DFT results

Calculations on the aqueous half-reaction [SnF2(OH)2(H2O)2] + 2 H⁺ + 2 e⁻ ⇌ [SnF2(H2O)] + 3 H2O with r2SCAN-D4/SMD//B3LYP-D4 with 12 explicit outer waters (remark: the method's mean absolute error on like measurements is 0.30 V) yield a standard reduction potential vs SHE of 0.09 V. Calculations on the aqueous half-reaction [TeO2(OH)4]²⁻ + 2 H⁺ + 2 e⁻ ⇌ [TeO2(OH)2]²⁻ + 2 H2O with PBE0-D3(BJ)/SMD//B3LYP-D4 with 12 explicit outer waters (remark: the method's mean absolute error on like measurements is 0.19 V) yield a standard reduction potential vs SHE of 0.96 V. Calculations on the aqueous half-reaction [Fe(OH)2(H2O)4]⁺ + e⁻ ⇌ [Fe(OH)2(H2O)3] + H2O with ωB97M-V/C-PCM//B3LYP-D4 with no outer waters and a literature proton hydration energy (remark: the same calculation in ωB97M-V/SMD missed its lab check) yield a standard reduction potential vs SHE of 0.50 V. Calculations on the aqueous half-reaction [Cu(NO3)(H2O)5]⁺ + e⁻ ⇌ [Cu(NO3)(H2O)3] + 2 H2O (ligand, in any protonation state: nitrate) with PBE0-D3(BJ)/SMD//B3LYP-D4 with 12 explicit outer waters (remark: the method's mean absolute error on like measurements is 0.19 V) yield a standard reduction potential vs SHE of 0.27 V. With ωB97M-V/SMD//B3LYP-D4 with 12 explicit outer waters, we obtain for the aqueous half-reaction [Fe(C6H5N3)(H2O)5]³⁺ + e⁻ ⇌ [Fe(C6H5N3)(H2O)5]²⁺ (ligand, in any protonation state: benzotriazole) (remark: the method's mean absolute error on like measurements is 0.19 V) a standard reduction potential vs SHE of 1.07 V. With ωB97M-V/SMD//B3LYP-D4 with 12 explicit outer waters, we obtain for the aqueous half-reaction [MoO2F(OH)(H2O)2] + e⁻ ⇌ [MoOF(OH)3]⁻ + H2O (remark: the method's mean absolute error on like measurements is 0.19 V) a standard reduction potential vs SHE of -0.04 V. With PBE0-D3(BJ)/SMD//B3LYP-D4 with no outer waters, we obtain for the aqueous half-reaction [VOF3(HF)(H2O)] + H⁺ + e⁻ ⇌ [VF4(H2O)2] (remark: the same calculation in ωB97M-V/SMD missed its lab check; the method's mean absolute error on like measurements is 0.38 V) a standard reduction potential vs SHE of 1.27 V. Calculations on the aqueous half-reaction [CeF3(H2O)5]⁺ + e⁻ ⇌ [CeF3(H2O)3] + 2 H2O with ωB97M-V/SMD//B3LYP-D4 with 12 explicit outer waters (remark: the method's mean absolute error on like measurements is 0.19 V) yield a standard reduction potential vs SHE of 1.02 V. Calculations on the aqueous half-reaction [MoOCl2(OH)2(H2O)]⁻ + e⁻ ⇌ [MoCl2(OH)4]²⁻ with ωB97M-V/SMD//B3LYP-D4 with 12 explicit outer waters (remark: the method's mean absolute error on like measurements is 0.19 V) yield a standard reduction potential vs SHE of -0.37 V. With ωB97M-V/SMD//B3LYP-D4 with 12 explicit outer waters, we obtain for the aqueous half-reaction [Fe(NH3)4(H2O)2]³⁺ + e⁻ ⇌ [Fe(NH3)4(H2O)2]²⁺ (remark: the method's mean absolute error on like measurements is 0.19 V; a species may have a lower form) a standard reduction potential vs SHE of 1.01 V. With r2SCAN-D4/SMD//B3LYP-D4 with no outer waters and a literature proton hydration energy, we obtain for the aqueous half-reaction [PtCl3(OH)(H2O)2] + 2 e⁻ ⇌ [PtCl3(OH)]²⁻ + 2 H2O (remark: the same calculation in ωB97M-V/SMD missed its lab check; the method's mean absolute error on like measurements is 0.26 V) a standard reduction potential vs SHE of 0.65 V. With r2SCAN-D4/SMD//B3LYP-D4 with 12 explicit outer waters, we obtain for the aqueous half-reaction [Sn(C2O4)(OH)2(H2O)2] + 2 H⁺ + 2 e⁻ ⇌ [Sn(C2O4)(H2O)2] + 2 H2O (ligand, in any protonation state: oxalate) (remark: the method's mean absolute error on like measurements is 0.30 V) a standard reduction potential vs SHE of 0.07 V. Calculations on the aqueous half-reaction [Ru(OH)(H2O)5]²⁺ + H⁺ + e⁻ ⇌ [Ru(H2O)6]²⁺ with PBE0-D3(BJ)/SMD//B3LYP-D4 with 12 explicit outer waters (remark: the method's mean absolute error on like measurements is 0.19 V; a structure keeps a stray imaginary mode) yield a standard reduction potential vs SHE of 0.06 V. Calculations on the half-reaction [SnF<sub>3</sub>(OH)<sub>2</sub>(H<sub>2</sub>O)]⁻(aq) + 2 H⁺(aq) + 2 e⁻ → [SnF<sub>3</sub>]⁻(aq) + 3 H<sub>2</sub>O with ωB97M-V/C-PCM//B3LYP-D4 with no outer waters (remark: the same calculation in ωB97M-V/SMD missed its lab check) yield a standard reduction potential vs SHE of 0.34 V. Calculations on the aqueous half-reaction [Cu(C3H4N2)(H2O)5]²⁺ + e⁻ ⇌ [Cu(C3H4N2)(H2O)3]⁺ + 2 H2O (ligand, in any protonation state: pyrazole) with r2SCAN-D4/SMD//B3LYP-D4 with 12 explicit outer waters (remark: the method's mean absolute error on like measurements is 0.30 V) yield a standard reduction potential vs SHE of 0.32 V. Calculations on the aqueous half-reaction [Co(NH3)3(H2O)3]³⁺ + e⁻ ⇌ [Co(NH3)3(H2O)3]²⁺ with ωB97M-V/C-PCM//B3LYP-D4 with no outer waters and a literature proton hydration energy (remark: the same calculation in ωB97M-V/SMD missed its lab check; a species may have a lower form) yield a standard reduction potential vs SHE of 2.06 V. Calculations on the aqueous half-reaction [MoF3(OH)2(H2O)]⁻ + H⁺ + e⁻ ⇌ [MoF3(OH)(H2O)2]⁻ with ωB97M-V/C-PCM//B3LYP-D4 with no outer waters (remark: the same calculation in ωB97M-V/SMD missed its lab check) yield a standard reduction potential vs SHE of -0.47 V. With r2SCAN-D4/SMD//B3LYP-D4 with 12 explicit outer waters, we obtain for the aqueous half-reaction [MnF(H2O)5]²⁺ + e⁻ ⇌ [MnF(H2O)5]⁺ (remark: the method's mean absolute error on like measurements is 0.30 V) a standard reduction potential vs SHE of 0.80 V. Calculations on the half-reaction [SnCl<sub>3</sub>(OH)<sub>2</sub>(H<sub>2</sub>O)]⁻(aq) + 2 H⁺(aq) + 2 e⁻ → [SnCl<sub>3</sub>]⁻(aq) + 3 H<sub>2</sub>O with ωB97M-V/SMD//B3LYP-D4 with 12 explicit outer waters plus a DLPNO-CCSD(T) correction found without them (remark: the method's mean absolute error on like measurements is 0.09 V) yield a standard reduction potential vs SHE of 0.22 V. With DLPNO-CCSD(T)/CBS//B3LYP-D4 plus ωB97M-V/SMD solvation with no outer waters, we obtain for the aqueous half-reaction [SeO3(OH)]⁻ + 2 H⁺ + 2 e⁻ ⇌ [SeO2(OH)]⁻ + H2O (remark: the same calculation in ωB97M-V/SMD missed its lab check; the method's mean absolute error on like measurements is 0.29 V) a standard reduction potential vs SHE of 1.01 V. Calculations on the aqueous half-reaction [Au(OH)(H2O)3]²⁺ + 2 e⁻ ⇌ [Au(OH)(H2O)] + 2 H2O with DLPNO-CCSD(T)/CBS//B3LYP-D4 plus ωB97M-V/SMD solvation with no outer waters and a literature proton hydration energy (remark: the same calculation in ωB97M-V/SMD missed its lab check; the method's mean absolute error on like measurements is 0.29 V) yield a standard reduction potential vs SHE of 1.74 V. With PBE0-D3(BJ)/SMD//B3LYP-D4 with 12 explicit outer waters, we obtain for the aqueous half-reaction [Cu(H3SiO4)(H2O)5]⁺ + e⁻ ⇌ [Cu(H3SiO4)(H2O)] + 4 H2O (ligand, in any protonation state: silicate) (remark: the method's mean absolute error on like measurements is 0.19 V) a standard reduction potential vs SHE of 0.26 V. With LC-ωPBE-D3(BJ)/SMD//B3LYP-D4 with no outer waters and a literature proton hydration energy, we obtain for the aqueous half-reaction [Sn(C6H4O2)(OH)2(H2O)2] + 2 e⁻ ⇌ [Sn(C6H4O2)(OH)2]²⁻ + 2 H2O (ligand, in any protonation state: catecholate) (remark: the same calculation in ωB97M-V/SMD missed its lab check; the method's mean absolute error on like measurements is 0.44 V) a standard reduction potential vs SHE of -0.64 V. Calculations on the aqueous half-reaction [RuOF4(OH)]⁻ + 2 H⁺ + 2 e⁻ ⇌ [RuF4(OH)(H2O)]⁻ with PBE0-D3(BJ)/SMD//B3LYP-D4 with 12 explicit outer waters (remark: the method's mean absolute error on like measurements is 0.19 V; a closed shell was kept, though an open one is lower) yield a standard reduction potential vs SHE of 1.75 V. With LC-ωPBE-D3(BJ)/SMD//B3LYP-D4 with no outer waters, we obtain for the aqueous half-reaction [CrO2F2] + 2 H2O + 3 H⁺ + 3 e⁻ ⇌ [CrF2(OH)(H2O)3] (remark: the same calculation in ωB97M-V/SMD missed its lab check; the method's mean absolute error on like measurements is 0.44 V) a standard reduction potential vs SHE of 1.60 V. With ωB97M-V/SMD//B3LYP-D4 with 12 explicit outer waters, we obtain for the aqueous half-reaction [FeCl4]⁻ + e⁻ ⇌ [FeCl4]²⁻ (remark: the method's mean absolute error on like measurements is 0.19 V) a standard reduction potential vs SHE of 0.95 V. Calculations on the aqueous half-reaction [Ru(C2O4)(H2O)4]⁺ + e⁻ ⇌ [Ru(C2O4)(H2O)4] (ligand, in any protonation state: oxalate) with ωB97M-V/SMD//B3LYP-D4 with no outer waters and a literature proton hydration energy (remark: this method missed its lab check; the method's mean absolute error on like measurements is 0.49 V) yield a standard reduction potential vs SHE of 0.47 V. Calculations on the aqueous half-reaction [Fe(OH)(H2O)5]²⁺ + H⁺ + e⁻ ⇌ [Fe(H2O)6]²⁺ with ωB97M-V/C-PCM//B3LYP-D4 with no outer waters (remark: the same calculation in ωB97M-V/SMD missed its lab check) yield a standard reduction potential vs SHE of 1.59 V. With ωB97M-V/SMD//B3LYP-D4 with no outer waters and a literature proton hydration energy, we obtain for the aqueous half-reaction [CrCl2(H2O)4]⁺ + e⁻ ⇌ [CrCl2(H2O)3] + H2O (remark: this method missed its lab check; the method's mean absolute error on like measurements is 0.49 V) a standard reduction potential vs SHE of 0.19 V. Calculations on the aqueous half-reaction [CuO(H2O)4]⁺ + H2O + H⁺ + e⁻ ⇌ [Cu(OH)(H2O)5]⁺ with PBE0-D3(BJ)/SMD//B3LYP-D4 with no outer waters (remark: the same calculation in ωB97M-V/SMD missed its lab check; the method's mean absolute error on like measurements is 0.38 V) yield a standard reduction potential vs SHE of 2.31 V. Calculations on the aqueous half-reaction [RuF2(OH)3(H2O)]⁻ + H⁺ + e⁻ ⇌ [RuF2(OH)2(H2O)2]⁻ with ωB97M-V/C-PCM//B3LYP-D4 with no outer waters (remark: the same calculation in ωB97M-V/SMD missed its lab check) yield a standard reduction potential vs SHE of 0.35 V. With LC-ωPBE-D3(BJ)/SMD//B3LYP-D4 with no outer waters and a literature proton hydration energy, we obtain for the aqueous half-reaction [Ce(SO4)2(H2O)5] + H2O + e⁻ ⇌ [Ce(SO4)2(H2O)6]⁻ (ligand, in any protonation state: sulfate) (remark: the same calculation in ωB97M-V/SMD missed its lab check; the method's mean absolute error on like measurements is 0.44 V) a standard reduction potential vs SHE of 2.10 V.